trigonal Ga$_6$Se$_5$S (P3m1, trigonal), neutral Se self-interstitial, 36-atom cell, from the pure elements; HSE06+D3(BJ) (remark: doubtful: it includes the strain energy of another functional's geometry); energy of formation: 1.65 eV
TiVCoAl (F-43m), (110) surface, 6.3 Å film; DFT (LDA) (remark: doubtful: it includes the strain energy of another functional's geometry); surface energy: 2.53 J/m^2
tetragonal intermetallic LaYAuZn (P4mm, tetragonal); DFT-r2SCAN; lattice parameter along the a axis: 3.660 Å; c: 7.347 Å; mass density: 8.268 g cm⁻³; average nearest-neighbor distance ⟨d$_{NN}$⟩: 3.108 Å; minimum interatomic distance: 3.044 Å
Hf2CoAu (P21/m), (010) surface, 8.3 Å film; DFT-PBEsol; surface energy: 2.10 J/m^2
LaAuAsH (P3m1), (11-20) surface, 6.5 Å film; DFT-PBEsol; geometric slab thickness excluding atomic radii: 6.295 Å; minimum interatomic distance: 1.720 Å
tetragonal intermetallic MoCo$_2$Al(110) slab (P4/mmm, tetragonal), 7.6 Å film; HISS; electron work function: 4.54 eV
tetragonal intermetallic Ru$_2$NiAl$_2$(110) slab (I4mm, tetragonal), 4.2 Å film; HSE12; computed band-gap energy: 0.00 eV
monoclinic hafnium nitride Hf$_6$N$_5$ (C2/m, monoclinic); DFT-PBEsol; mean density of states in a window of roughly ±0.4 eV centred on E$_F$: 0.337 states/eV per atom; polycrystalline shear modulus in the Voigt-Reuss-Hill approximation: 134.4 GPa; Young's modulus E in the Hill approximation: 341.7 GPa; isotropic Poisson ratio (VRH): 0.272; longitudinal sound velocity v$_l$ (polycrystalline): 5.556 km s⁻¹; isotropic aggregate V$_S$: 3.112 km s⁻¹
monoclinic Ga$_5$P$_3$As$_2$(010) slab (Cm, monoclinic), 7.8 Å film; DFT-r2SCAN; E$_{vac}$ − E$_{VBM}$: 5.45 eV
orthorhombic BaP$_2$O$_4$H$_4$ (Ccce, orthorhombic); DD-RSH-CAM; computed largest energy gap near the Fermi level: 8.909 eV; computed E$_{LUMO}$ − E$_{HOMO}$: 8.909 eV
tetragonal rubidium lithium selenide RbLiSe(100) slab (P4/nmm, tetragonal), 20.5 Å film; DFT-HSE06; electron affinity χ: 1.54 eV
monoclinic MnSb$_4$Se$_7$ (C2/m, monoclinic), neutral Sb vacancy defect (6-fold site), 36-atom cell; HSEsol (remark: not the ground state); computed largest energy gap near the Fermi level: 0.923 eV; total magnetization of the cell: 12 μB; maximum local spin moment: 4.437 μB
AlZrTaO6 (P42nm), (100) surface, 7.0 Å film; MS0; E$_{vac}$ − E$_{VBM}$: 7.75 eV
trigonal HfSnSSe$_3$ (P3m1, trigonal), neutral Se vacancy defect (site 1 of 6), 36-atom cell; HSE06+D3(BJ); computed largest energy gap near the Fermi level: 0.869 eV; computed E$_{LUMO}$ − E$_{HOMO}$: 0.869 eV
cubic intermetallic Rh$_7$Ga (Fm$\bar{3}$m, cubic); DFT-HSE06; mean density of states in a window of roughly ±0.4 eV centred on E$_F$: 0.643 states/eV per atom
monoclinic GeSiCSn (Cm, monoclinic); DFT-r2SCAN; mean density of states in a window of roughly ±0.4 eV centred on E$_F$: 0.035 states/eV per atom
intermetallic MoIr, film with its surfaces parallel to the (110) planes, about 10 Å thick ({100} on the underlying cubic axes), with Rh for the outermost Ir; HSEsol; mean density of states in a window of roughly ±0.2 eV centred on E$_F$: 0.653 states/eV per atom
triclinic Hf$_{12}$Te$_3$S (P1, triclinic); SevenNet-l3i5 (machine-learned potential); maximum phonon frequency at Γ (simulation cell): 244.1 cm^-1
TiCr2 (Fd-3m), Sc substituting for Ti, 1 in 8; DFT-r2SCAN; mean density of states in a window of roughly ±0.4 eV centred on E$_F$: 0.676 states/eV per atom
orthorhombic HfZr$_3$C$_2$N$_2$ (Pmm2, orthorhombic), Nb incorporated on the Zr sublattice (site 3 of 3), 1 in 12; r²SCAN+SOC; mean density of states in a window of roughly ±0.4 eV centred on E$_F$: 0.251 states/eV per atom
L21 TaCo$_2$Al, Pd incorporated on the Ta sublattice, 1 in 8; PET-OMat-S (machine-learned potential); substitutional energy: 0.67 eV
Pb10TeSSe8 (P-1); GFN1-xTB (tight binding); volume per atom: 26.0 Å^3/atom
tetragonal scandium tin oxide Sc$_2$SnO$_2$ (I4/mmm, tetragonal); MACE-MPA-0 (machine-learned potential); formation enthalpy: -2.58 eV/atom
rhombohedral manganese chromium gallium sulfide Mn$_2$Cr$_3$GaS$_8$ (R$\bar{3}$m, rhombohedral), Cu incorporated on the Mn sublattice, 1 in 4; WC (remark: doubtful: the moment doesn't fit the electron count, so bands are partly filled on this k-mesh); total magnetization of the cell: 3.45 μB; maximum local spin moment: 4.279 μB
tetragonal intermetallic Ir$_2$ZnGa(110) slab (P4/mmm, tetragonal), 12.7 Å film; DFT (LDA) (remark: doubtful); mean density of states in a window of roughly ±0.2 eV centred on E$_F$: 0.635 states/eV per atom
hexagonal zinc telluride ZnTe(11$\bar{2}$0) slab (P6$_4$22, hexagonal), 11.4 Å film; DFT-HSE06; surface energy: 0.34 J/m^2; vs experimental value: ZnTe (F-43m): surface energy = 0.56 J/m² ((110) face, fracture energy, fracture experiments)
U2Co2In (P4/mbm), (100) surface, 14.6 Å film; DFT-PBEsol; magnetic moment: 0.22 μB/atom
monoclinic intermetallic YNi$_4$SnAl$_2$ (C2/m, monoclinic); DFT-r2SCAN; volume per atom: 15.6 Å^3/atom
trigonal scandium oxide Sc$_2$O(11$\bar{2}$0) slab (P$\bar{3}$m1, trigonal), 4.8 Å film; DFT-r2SCAN; electron work function: 3.08 eV
tetragonal CsSrCl$_3$; DFT-r2SCAN; polycrystalline shear modulus in the Voigt-Reuss-Hill approximation: 10.38 GPa; Young's modulus E in the Hill approximation: 27.02 GPa; stiffness matrix element C11: 30.56 GPa; stiffness matrix element C12: 17.92 GPa; stiffness matrix element C13: 13.95 GPa; stiffness matrix element C33: 56.09 GPa
orthorhombic WMo$_3$S$_6$Se$_2$ (Imm2, orthorhombic), neutral Se vacancy defect, 24-atom cell; r²SCAN+D3(BJ); mean radial displacement of the defect's first coordination shell (positive outward): -0.062 Å; largest atomic shift in the host crystal: 0.072 Å
monoclinic CsKNH$_5$ (Cm, monoclinic); DFT-PBEsol; Debye temperature Θ$_D$ from the average sound velocity: 164.7 K